At the PBE level, orthorhombic NiKRbAs2 (space group Cmcm) shows an a of 6.667 Å, a b of 15.00 Å and a c of 5.796 Å.